Simulation summary

Formula	Space group	Method	Result	lab value
YIrI	P-3m1	r2SCAN+rVV10	density 7.73 g/cm³; energy above competing phases 8 meV/atom; cohesive energy 5.66 eV/atom; states at Fermi level 0.35 per eV per atom	-
ZrOs3	Pm-3m	r²SCAN	density 17.63 g/cm³; energy above competing phases 299 meV/atom; cohesive energy 7.53 eV/atom; states at Fermi level 1.15 per eV per atom	-
InSbS3	Pnma	r2SCAN+rVV10	density 4.67 g/cm³; energy above competing phases -11 meV/atom; cohesive energy 3.49 eV/atom	-
CsFeSnS3	Fmm2	r2SCAN+rVV10	density 4.08 g/cm³; energy above competing phases 42 meV/atom; cohesive energy 3.93 eV/atom	-
lutetium monogermanide	Pnma	r²SCAN	density 9.82 g/cm³; energy above competing phases -23 meV/atom; cohesive energy 4.98 eV/atom; states at Fermi level 0.36 per eV per atom	-
K2SrCaBi2	P-4m2	PBE	density 3.91 g/cm³; energy above competing phases 8 meV/atom; cohesive energy 2.40 eV/atom	-
Sr2HfO4	P2_1/c	r²SCAN	density 6.51 g/cm³; energy above competing phases 13 meV/atom; cohesive energy 6.49 eV/atom	-
Ag2PdCl6	P-31m	r²SCAN	density 4.49 g/cm³; energy above competing phases 20 meV/atom; cohesive energy 2.57 eV/atom	-
RbAgTiTe3	P21/m	r2SCAN+rVV10	density 5.72 g/cm³; cohesive energy 3.54 eV/atom	-
U5Sb4	P6_3/mcm	r2SCAN+rVV10	density 11.31 g/cm³; energy above competing phases 26 meV/atom; cohesive energy 5.13 eV/atom; states at Fermi level 0.88 per eV per atom	density = 12.14 g/cm³ (hexagonal)
SrPbHf2O6	Imm2	r2SCAN+rVV10	density 9.08 g/cm³	-
Be2Ni3F13	P-1	r2SCAN+U	density 3.53 g/cm³; energy above competing phases 31 meV/atom	-
melonite (nickel ditelluride)	-	r²SCAN	density 7.43 g/cm³; cohesive energy 3.29 eV/atom; states at Fermi level 0.51 per eV per atom	density = 7.72 g/cm³ (directly measured)
ZrOsSi	Pnma	PBE	density 10.49 g/cm³; energy above competing phases 17 meV/atom; cohesive energy 7.22 eV/atom; states at Fermi level 0.24 per eV per atom	-
Co2Pd4Pt4Si	P4/mmm	r²SCAN	density 13.90 g/cm³; energy above competing phases 94 meV/atom; cohesive energy 5.05 eV/atom	-
BeMoN2	P6_3mc	r²SCAN	density 6.28 g/cm³; energy above competing phases -78 meV/atom; cohesive energy 5.67 eV/atom	-
RbTcN2	I-42d	r2SCAN+rVV10	density 4.81 g/cm³; energy above competing phases 10 meV/atom; cohesive energy 4.59 eV/atom; states at Fermi level 0.43 per eV per atom	-
AgFe2VO6	I212121	PBE	density 3.64 g/cm³; energy above competing phases 29 meV/atom; cohesive energy 5.11 eV/atom	-
Ni6U2O11	I4/mmm	r2SCAN+U	density 7.14 g/cm³	-
Os4Be2Si3	I4mm	r²SCAN	density 13.50 g/cm³; cohesive energy 6.37 eV/atom; states at Fermi level 0.36 per eV per atom	-
iridium monoboride	I4_1md	PBE	density 15.70 g/cm³; energy above competing phases 21 meV/atom; cohesive energy 6.99 eV/atom; states at Fermi level 0.40 per eV per atom	-
Cd2Si7P7Te2	P-3	r2SCAN+rVV10	density 3.44 g/cm³	-
N2Se2S4O4	P1	r2SCAN+D4	density 2.87 g/cm³; energy above competing phases 297 meV/atom	-
beryllium dichloride	I-43d	r²SCAN	density 1.84 g/cm³; energy above competing phases 31 meV/atom; cohesive energy 3.75 eV/atom	BeCl2 (phase not stated): density = 1.9 g/cm³ (298 K), cohesive energy = 3.6555 eV per atom (298 K, enthalpy of atomisation at 298.15 K)